According to r2SCAN+rVV10, InAlSe2S (space group Cmc21) has a formation energy of -0.89 eV per atom.

According to r2SCAN+U, CrRuTcO6 (space group R3, #146) has a net magnetic moment of 0.33 μB per atom.

According to r2SCAN, Zn4MoN4 (space group Pmn21, #31) has a volume of 13.1 Å³ per atom.

According to r2SCAN+U, CaMgFe2O5 (space group Cmcm, #63) has a net magnetic moment of 0.00 μB per atom.